First-principles data

Ca3YAu4 (space group Im-3m), neutral O interstitial, 32-atom cell, from the pure elements by MACE-MPA-0 (machine-learned potential) -> formation enthalpy -3.5 eV
B2AsP (space group P-4m2), neutral As vacancy, 32-atom cell, from the pure elements by r2SCAN meta-GGA -> formation enthalpy 5.4 eV
B4PAs2Sb (space group Pmm2), neutral P vacancy, 32-atom cell, from the pure elements by vdW-DF-cx (remark: doubtful: it includes the strain energy of another functional's geometry) -> formation enthalpy 5.7 eV
MgPd14In (space group P4/mmm, No. 123), neutral point defect O_i, 32-atom cell, from the pure elements by r2SCAN meta-GGA -> formation enthalpy 0.3 eV
CsAuCdSe2 (space group C2/m, No. 12), neutral point defect Au_Cd, 30-atom cell, from the pure elements by r2SCAN+D4 -> formation enthalpy 2.3 eV
As10Te3 (space group R-3m, No. 166), neutral point defect As_i, 52-atom cell, As-rich by PET-MAD-S 1.6 (machine-learned potential) (remark: doubtful: it includes the strain energy of another functional's geometry) -> formation enthalpy 2.3 eV
artroeite (H2PbAlO2F3), neutral point defect F_i, 36-atom cell, from the pure elements by HSE06 hybrid DFT -> formation enthalpy 0.3 eV
SnPt2S4Se2 (space group P3m1, No. 156), neutral point defect V_S (site 3 of 4), 36-atom cell, from the pure elements by rVV10 -> formation enthalpy 1.3 eV
CaPb2Te3 (space group P-3m1, No. 164), neutral point defect V_Ca, 24-atom cell, from the pure elements by HSE06 hybrid DFT (remark: doubtful: it includes the strain energy of another functional's geometry) -> formation enthalpy 5.2 eV
Au5Cu7 (space group C2/m, No. 12), neutral point defect V_Cu (site 1 of 4), 36-atom cell, Cu-rich by HSE06 hybrid DFT (remark: doubtful: it includes the strain energy of another functional's geometry) -> formation enthalpy 0.8 eV
ZnInGaSe3Te (space group P1, No. 1), neutral point defect Ga_Te, 35-atom cell, from the pure elements by DFT-LDA (remark: doubtful: it includes the strain energy of another functional's geometry) -> formation enthalpy 2.2 eV
Y3Rh2AuIn3 (space group P31m), neutral Au-on-Rh antisite, 27-atom cell, from the pure elements by TPSS (remark: doubtful: it includes the strain energy of another functional's geometry) -> formation enthalpy -0.3 eV
Zr4AuGa (space group P4/mcc), neutral Ga interstitial, 24-atom cell, from the pure elements by vdW-DF-C09 (remark: doubtful: it includes the strain energy of another functional's geometry) -> formation enthalpy 0.9 eV
Zr6CoSe2 (space group P31m, No. 157), neutral point defect Se_i, 27-atom cell, from the pure elements by MACE-MPA-0 (machine-learned potential) (remark: doubtful) -> formation enthalpy 1.3 eV
CdHg5STe5 (space group Cm, No. 8), neutral point defect V_Hg (site 4 of 5), 36-atom cell, from the pure elements by DFT (PBEsol) -> formation enthalpy 1.5 eV
ScCuSnS3 (space group P21/m), neutral He interstitial, 36-atom cell, from the pure elements by DFT (PBEsol) -> formation enthalpy 1.0 eV